With hybrid DFT (HSE06), we obtain for cubic CoScTe (F-43m) a calculated band gap of 1.29 eV.
With DFT (r2SCAN), we obtain for Au7Sb (C2/m) a permittivity at 633 nm (ε1) of -15 and a permittivity at 633 nm (ε2) of 17.
With DFT (r2SCAN), we obtain for rhombohedral Sr3Rh7Zn2 (R-3m) an electrons per atom (filled shells, Rh 4d) of 8.5, a band centre from the Fermi level (filled shells, Rh 4d) of -1.95 eV, an electrons per atom (filled shells, Zn 3d) of 10 and a band centre from the Fermi level (filled shells, Zn 3d) of -6.95 eV.
Calculations on tetragonal La2Rh4GaAs3 (P-4m2) with DFT (r2SCAN) yield a volume of 18.5 Å³/atom.
Calculations on orthorhombic LiNiN (Pmc21) with DFT (r2SCAN) yield a mean electron mass of 0.48 m_e.
Calculations on orthorhombic BaY2Se4 (Cmcm) with r2SCAN+rVV10 yield a bulk modulus of 57 GPa.
Calculations on Ti6MnAs2 (P-62m) with DFT (r2SCAN) yield a states at the Fermi level of 0.65 per eV per atom.
Calculations on hexagonal InTa3S6 (P63/mcm) with DFT (r2SCAN) yield a quadrupole coupling size (S) of 3.54 MHz and a highest NQR line (S) of 1.81 MHz.